Computed values

* loss of neutral NCO from Sb(NCO)3⁻ to form Sb(NCO)2⁻ in the gas phase: ωB97M-V//ωB97X-D3(BJ) (remark: not checked against measurements) dissociation energy (T = 0 K) 3.15 eV